Computed values

YSc3O6 (yttrium scandium oxide) (R3), under biaxial strain of +1.5% in the (11-20) plane by PET-OMat-S (machine-learned potential) -> E_strain 4.437 meV atom⁻¹, average in-plane stress (tensile positive) 3.616 GPa
intermetallic CoPd3Cu2Sn6 (P-3m1), -3% strain along [0001], no Poisson relaxation by CHGNet 0.3.0 (machine-learned potential) -> E_strain 6.979 meV atom⁻¹, uniaxial stress (+ tensile, − compressive) -3.997 GPa
ZrV5CN5 (P3m1), +2% biaxial strain in the (0001) plane, other dimensions held by GFN1-xTB (tight binding) (remark: doubtful: it relaxed to a cell whose proportions differ from the given one's by over 8%) -> E_strain 13.30 meV atom⁻¹, average in-plane stress (tensile positive) 9.141 GPa
Al3As2Sb (I-4m2), uniaxial strain ε = +0.75% along [001] by MACE-MPA-0 (machine-learned potential) -> E_strain 0.215 meV atom⁻¹, uniaxial stress (+ tensile, − compressive) 0.371 GPa